thermal PtSi ALD on PtSi(011) (Si termination, b < a < c) with Pt(CH₃)₂(CO)₂ precursor followed by SiH₃CH₃ co-reactant (doses: 10 Pa for 2 s then 100 Pa for 10 s, with 5 s purges) was studied in a mean-field microkinetic model on optB88-vdW//rev-vdW-DF2 (worse than guessing on published processes) (remark: this model missed its lab check; growth from the precursor alone may be false; the model has no sink for the precursor's carbon, so any that stays limits growth; saturation is unsure, as dense layers rebuild the surface; no growth of PtSi, with solid C favoured; that may be false, as this functional puts deposition too far uphill; not yet steady), where its net Pt growth per cycle at 200 °C equals 0.012 atoms/nm² and its net Si growth per cycle at 200 °C equals 0.00 atoms/nm².